Calculated properties

Compound; Space group; Method; Result
CaAuIn4; Cmcm; r2SCAN; "electric field gradient Vzz at Au 3.50 ×10²¹ V/m²; Au quadrupolar asymmetry parameter ηQ 0.36"
BaIr2As2; C2/c; r2SCAN; "electric field gradient Vzz at Ir 14.0 ×10²¹ V/m²; Ir quadrupolar asymmetry parameter ηQ 0.94"
Rh4PtGa; Cmmm; r2SCAN; "electric field gradient Vzz at Pt -9.01 ×10²¹ V/m²; Pt quadrupolar asymmetry parameter ηQ 0.49"
Pd4AuSn; C2/m; r2SCAN; "electric field gradient Vzz at Au 12.1 ×10²¹ V/m²; Au quadrupolar asymmetry parameter ηQ 0.16; Au quadrupolar coupling constant CQ (absolute value) 160 MHz; highest NQR transition frequency for Au 80.3 MHz"
Ba3MgIrO6; R-3c; r2SCAN; "electric field gradient Vzz at Ir -25.6 ×10²¹ V/m²; Ir quadrupolar asymmetry parameter ηQ 0.33; Ir quadrupolar coupling constant CQ (absolute value) 505 MHz; highest NQR transition frequency for Ir 257 MHz"
Zr3Ir2Sn3; P-62m; r2SCAN; "electric field gradient Vzz at Ir 16.8 ×10²¹ V/m²; Ir quadrupolar asymmetry parameter ηQ 0.00"
Hg2NiPoO6; R-3; r2SCAN+U; "electric field gradient Vzz at Hg 37.9 ×10²¹ V/m²; Hg quadrupolar asymmetry parameter ηQ 0.02; Hg quadrupolar coupling constant CQ (absolute value) 355 MHz; highest NQR transition frequency for Hg 177 MHz"
IrPtZn4Si2; P-6m2; r2SCAN; "electric field gradient Vzz at Ir 11.4 ×10²¹ V/m²; Ir quadrupolar asymmetry parameter ηQ 0.00; Ir quadrupolar coupling constant CQ (absolute value) 224 MHz; highest NQR transition frequency for Ir 112 MHz; electric field gradient Vzz at Pt 13.8 ×10²¹ V/m²; Pt quadrupolar asymmetry parameter ηQ 0.00"